Simulation summary

| Formula | Case | Functional | Remark | Desorption energy of the gaseous product [eV] |
|---|---|---|---|---|
| chlorinated α-Al2O3(0001) with 5.1 terminal Cl and 5.1 bridging OH per nm² | reaction O-H* + HfCl4 → O-HfCl3* + HCl (first ligand exchange), cell area 1.37 nm² | HSE06-D3(BJ)//r2SCAN+rVV10 | not checked against measurements; includes a rearrangement after desorption | -0.22 |
| amorphous SiO2 with 4.1 OH per nm² | etch step (*O)2Si(OH)2 + HF(g) + HF(g) → (*O)SiF(OH)2 + *OH + HF(g) (HF breaking the Si-O back bond, with a second HF as the proton's relay), at a site where one Si atom starts bonded to O at 1.60, O at 1.63, O at 1.64, O at 1.64 Å, 1.45 nm² cell | RPBE//r2SCAN+rVV10 | not checked against measurements; a better way to the gas may need less; one patch of a glass that a learned potential made; one site of one small amorphous model; the surface is metastable, as it has a lower form | -0.07 |
| Si(100)-(2×1), with one F on each dimer atom | etch step (*Si)SiF3 + Cl(g) → *Si• + SiClF3(g) (Cl• breaking the last Si-Si back bond; once the site has reacted with 2 F2), 1.18 nm² cell | HSE06-D3(BJ)//r2SCAN+rVV10 with a ωB97M-V cluster correction | not checked against measurements; its electronic state is in doubt | 0.42 |
| RuAl(110) with 4.0 F per square nanometre adsorbed on its terrace | etch step *RuF + *F → RuF2(g) (the Ru is an adatom, and takes F from the terrace), 1.00 nm² supercell | r2SCAN+rVV10 | not checked against measurements; its electronic state is in doubt; r2SCAN+rVV10's magnetism here may be an artefact; the open-shell product is less sure | 3.47 |
| β-Si3N4(0001) surface with 6.0 NH2 groups and 6.0 NH groups per nm² | etch step (*N)2SiF2 + HCl(g) + NH3(g) → (*N)SiClF2 + *NH + NH3(g) (HCl breaking the Si-N back bond, with NH3 as the proton's relay; once the site has reacted with 1 HF; the site also has a dative bond to *NH2), cell area 1.50 nm² | r2SCAN+rVV10 | not checked against measurements; a better way to the gas may need less; other bonds change too | -0.01 |
| clean monoclinic WO3(001) surface | etch step *OH + *OH → *O + H2O(g) (H2O forming from OH and a neighbouring OH; once the site has reacted with 2 HF), 1.08 nm² supercell | ωB97M-V//r2SCAN+rVV10 | not checked against measurements; a better way to the gas may need less | 2.25 |
| Si0.5Ge0.5(100)-(2×1):H (one H per dimer atom) | etch step (*Si)SiH3 + *Ge-H → *Si-*Ge + SiH4(g) (SiH4 leaving, with a neighbour's H; once the site has reacted with 2 H2), initial-state bond distances at the Si site: 1.48, 1.49 and 1.49 Å to H, 2.35 Å to another Si, with the 2.35 Å bond breaking, surface cell of 1.22 nm² | rev-vdW-DF2//r2SCAN+rVV10 | r2SCAN+rVV10 missed its lab check on desorption; a better way to the gas may need less; may include the relief of strain in an etched pit; one random arrangement of the alloy | -0.03 |
| hydroxylated β-Ga2O3(010), with 5.8 terminal OH and 5.8 bridging OH per nm² | reaction O-SnMe(NMe2)2* + H2O → O-SnMe(NMe2)(OH)* + HNMe2 (co-reactant's ligand exchange; following O-H* + SnMe(NMe2)3 → O-SnMe(NMe2)2* + HNMe2; the grafted Sn is bonded to one O and one OH of the surface), 1.37 nm² cell | ωB97M-V//r2SCAN+rVV10 | not checked against measurements; includes a rearrangement after desorption | -0.24 |
| adsorbate-free zinc-blende ZnS(110) surface | etch step *SH + *SH → *S + H2S(g) (H2S forming from SH and a neighbouring SH; once the site has reacted with 2 HBr), 1.22 nm² supercell | RPBE//r2SCAN+rVV10 | not checked against measurements; a better way to the gas may need less | 0.43 |
| amorphous Ta2O5 with 4.7 OH per nm² | etch step *Ta + *OH + HF(g) → *Ta-F + H2O(g) (HF turning OH into H2O), at a site with one Ta that starts bonded to O at 1.90, O at 1.90, O at 1.90, O at 2.04, O at 2.09 and O at 2.10 Å, 1.27 nm² cell | rev-vdW-DF2//r2SCAN+rVV10 | not checked against measurements; a better way to the gas may need less; one patch of a glass that a learned potential made; the surface is metastable, as it has a lower form | 1.16 |
| 4H-SiC(0001) slab whose top-layer Si atoms are each capped with a single H | etch step (*C)3Si• + Cl2(g) → (*C)3SiCl + Cl(g) (the dangling bond taking Cl from Cl2), cell area 0.98 nm² | HSE06-D3(BJ)//r2SCAN+rVV10 | not checked against measurements; its electronic state is in doubt; on the hexagonally stacked one of this polytype's two terraces | 0.24 |
| (-111) surface of monoclinic ZrO2, hydroxylated with 4.5 bridging OH per nm² | reaction O-H* + Zr(NEt2)4 → O-Zr(NEt2)3* + HNEt2 (first ligand exchange), cell area 1.33 nm² | rev-vdW-DF2//r2SCAN+rVV10 | not checked against measurements; includes a rearrangement after desorption | -0.07 |
| α-AlF3(01-12) plus one AlF3 unit | ligand transfer F* + CCl4 → Cl* + CFCl3, which hands Cl to the added Al atom (originally bonded to 5 F), 1.92 nm² supercell | ωB97M-V//r2SCAN+rVV10 | not checked against measurements; includes a rearrangement after desorption | -0.58 |
| otherwise clean GaN(10-10) | reaction Al(CH3)2* + H* → AlCH3* + CH4(g) (elimination from an adsorbed fragment; the group's CH3 leaves with the other site's H) at two bonded surface atoms (Ga-H and N-Al(CH3)2), 1.32 nm² cell | ωB97M-V//r2SCAN+rVV10 | not checked against measurements; the surface rearranged as it relaxed | 0.35 |
| bare (110) facet of InP | etch step *PH2 + *PH → *P + PH3(g) (PH3 forming from PH2 and a neighbouring PH; once the site has reacted with 3 HBr), 1.47 nm² supercell | r2SCAN+rVV10 | not checked against measurements; a better way to the gas may need less; other bonds change too; the reference surface relaxed to a lower form | 1.12 |